| Formula | Symmetry | Case | Method | Result |
|---|---|---|---|---|
| monoclinic In₃CuPb₂Se₇ | Cm | - | DFT-r2SCAN | mass density 6.86 g/cc; ΔE vs. competing phases 62 meV/atom; cohesive energy 3.23 eV/atom |
| Sb5Te4 | C2/m | no spin | DFT-r2SCAN | mass density 6.24 g/cc; cohesive energy 2.48 eV/atom; density of states at the Fermi energy 0.271 per eV per atom |